First-principles data

* Mg4SSe3 (P-6m2), (11-20) surface, 11.1 Å film: revTPSS (remark: doubtful: it includes the strain energy of another functional's geometry) surface formation energy 0.44 J m⁻²
* ordered Hf$_{0.5}$Ti$_{0.5}$Si$_2$ (P2/c), (001) facet, 12.2 Å film: DFT (PBE) surface formation energy 1.76 J m⁻²
* orthorhombic perovskite strontium hafnate (Pnma), (100) facet, 11.6 Å film: r2SCAN+D3(BJ)-ATM surface formation energy 1.60 J m⁻²
* tantalum arsenide (I4$_1$md), (110) facet, 7.3 Å film: MS2 (remark: doubtful: it includes the strain energy of another functional's geometry) surface formation energy 2.22 J m⁻²
* titanium monosilicide (Cmmm), (100) facet, 10.9 Å film: DFT (PBE) surface formation energy 1.58 J m⁻²
* YSc4N5 (I4/m), (001) surface, 6.8 Å film: DFT (LDA) (remark: doubtful: it includes the strain energy of another functional's geometry) surface formation energy 1.45 J m⁻²
* CoNiSi$_2$ (Pmc2$_1$), (010) facet, 5.8 Å film: PET-OMat-S (machine-learned potential) surface formation energy 2.89 J m⁻²
* pyrite-type rhodium ditelluride, (001) facet, 12.9 Å film: DFT (PBEsol) surface formation energy 0.58 J m⁻²
* titanium monosulfide (P6$_3$/mmc), (10$\bar{1}$0) facet, 5.6 Å film: DFT (PBE) surface formation energy 0.87 J m⁻²
* WGeSi (I4mm), (110) surface, 13.9 Å film: RPBE (remark: doubtful: it includes the strain energy of another functional's geometry) surface formation energy 1.84 J m⁻²
* cubic strontium fluoride, (111) facet, 10.0 Å film: WC (remark: doubtful: it includes the strain energy of another functional's geometry) surface formation energy 0.36 J m⁻² [lab value: surface energy 0.356 J/m² (single crystal, (111) face, cleavage)]
* Cd6S3TeSe2 (P31m), (10-10) surface, 13.0 Å film: DFT (PBE) surface formation energy 0.24 J m⁻²
* bismuth(III) oxide (R$\bar{3}$c), (0001) facet, 6.9 Å film: PBE+D3(BJ) (remark: doubtful: it includes the strain energy of another functional's geometry) surface formation energy 0.59 J m⁻²
* GeSiO4 (Cmmm), (010) surface, 9.2 Å film: MS2 (remark: doubtful: it includes the strain energy of another functional's geometry) surface formation energy 1.28 J m⁻²
* B$_4$N$_2$PAs (P3m1), (11$\bar{2}$0) facet, 7.4 Å film: DFT (PBE) (remark: doubtful: the cells may differ in a second way, such as a distortion that only some of them made, so their differences needn't come from the stated change) surface formation energy -0.61 J m⁻²
* VTaC$_2$ (P4/mmm), (110) facet, 6.5 Å film: PET-OMat-S (machine-learned potential) surface formation energy 1.16 J m⁻²